WC run on Y6GeTe3Se2 (space group C2/m) finished: N(E) within ~0.4 eV of E_F = 0.418 states/eV per atom
DFT-PBEsol run on Zr6CO (space group R32), neutral vacancy on the Zr sublattice (next to 2 O), periodic cell with 32 atoms finished: N(E) within ~0.4 eV of E_F = 0.871 states/eV per atom
DFT-PBEsol run on CaPt2Zn (space group C2/m), neutral vacancy on the Zn sublattice (site 1 of 2), periodic cell with 36 atoms (remark: doubtful: it relaxed to a cell whose proportions differ from the given one's by over 8%) finished: N(E) within ~0.4 eV of E_F = 0.400 states/eV per atom
hybrid DFT (HSE06) run on WRu2Ni (space group P4/mmm), neutral vacancy on the Ni sublattice, periodic cell with 32 atoms finished: N(E) within ~0.4 eV of E_F = 0.457 states/eV per atom